Ru thermal ALD process RuH2(PF3)4/O2/CH3OH on Ru(0001), doses: 10 Pa for 2 s then 100 Pa for 10 s then 100 Pa for 10 s, with 5 s purges | a mean-field microkinetic model on optB88-vdW//rev-vdW-DF2 (worse than guessing on published processes) (remark: this model missed its lab check; unlimited, CVD-like growth from an endless supply of gas, with solid C favoured; not yet steady) | net number of Ru atoms deposited per unit area per cycle at 200 °C 1.1 atoms/nm²